Computed values

Co5InAl4 [P4/mmm] was studied in r2SCAN, where its elastic constant (C11) equals 269 GPa, its elastic constant (C12) equals 89.8 GPa, its elastic constant (C13) equals 109 GPa, its elastic constant (C33) equals 278 GPa, its elastic constant (C44) equals 135 GPa and its elastic constant (C66) equals 134 GPa. Within HSE06, YTe2Se [Cmcm] is found to have a calculated band gap of 0.00 eV.